Simulation summary

| compound | case | theory | remark | ΔE_rxn (electronic) [eV] | reaction free energy ΔG(T = 200 °C, p_i = 1 bar for each gas) [eV] | reaction free energy ΔG(T = 300 °C, p_i = 1 bar for each gas) [eV] | reaction free energy ΔG(T = 400 °C, p_i = 1 bar for each gas) [eV] |
|---|---|---|---|---|---|---|---|
| the reaction Rh(Me-amd)(CO)2(g) + NH3(g) → Rh(s) + 3 HCN(g) + 2 CO(g) + 5/2 H2(g) + CH4(g) | Me-amd: N,N'-dimethylacetamidinate | r²SCAN+rVV10//rev-vdW-DF2 | this method missed its lab check, putting depositions too far uphill | 6.52 | 1.34 | 0.45 | -0.44 |
| reaction MoO2F2(g) + 1/4 (CH3)3CNH2(g) → Mo(s) + CO2(g) + 1/4 NH3(g) + 2 HF(g) | - | r²SCAN+rVV10//rev-vdW-DF2 | this method missed its lab check, putting depositions too far uphill | 1.83 | 0.56 | 0.31 | 0.05 |
| reaction Ru(CH2CHCH2)2(cod)(g) + 6 HCHO(g) → Ru(s) + 7 C2H2(g) + 6 CO(g) + 10 H2(g) | cod: 1,5-cyclooctadiene | RPBE//rev-vdW-DF2 | this method missed its lab check, putting depositions too far uphill | 16.73 | 2.99 | 0.66 | -1.71 |